First-principles data

Crystal	Case	Method	Remark	Result
gas-phase ion-pair formation e⁻ + AlPhCl → AlCl⁻ + Ph⁺ + e⁻	-	PBE0-D3(BJ)//ωB97X-D3(BJ)	not checked against measurements	0 K thermochemical threshold energy 9.95 eV
a free-standing (110) film of 6 cation layers cut from tetragonal (P42/nmc) HfO2	indexed on a 3.6 × 3.6 × 5.2 Å cell, with 2 NH3 taken up on each face per 26 Å² cell	LDA on r2SCAN+rVV10 geometries	not checked against measurements; the film left that phase as it relaxed, and what it became depends on the search; the phase may yet survive in DFT; the bare film was held to its symmetry	integral adsorption energy per NH$_3$, starting from the uncovered film (negative for exothermic uptake) -1.802 eV